Calculations on Bi17GdSSe18Te17 (P1, no. 1) with r²SCAN+rVV10 yield a volume per atom of 31.5 Å³ per atom.

Calculations on Hf3MoN6Sc2 (C2/m, no. 12) with r2SCAN yield a volume per atom of 11.2 Å³ per atom.

Calculations on Hf3Cd2B4 (P-3m1) with r2SCAN yield a volume per atom of 13.7 Å³ per atom.

Calculations on AsCu2LiS4 (I-42m, no. 121) with HSE06 yield a volume per atom of 19.1 Å³ per atom.

With r2SCAN, we obtain for As13Ho14Si4 (P-3m1, no. 164) a volume per atom of 23.3 Å³ per atom.

With r2SCAN, we obtain for Al2Ca2Ge2Te (R-3m, no. 166) a volume per atom of 24.4 Å³ per atom.

Calculations on AlIr2Zr (P4/mmm, no. 123) with r2SCAN yield a volume per atom of 15.8 Å³ per atom.

With r2SCAN, we obtain for CsLa4O28Ta5W3 (P1, no. 1) a volume per atom of 17.8 Å³ per atom.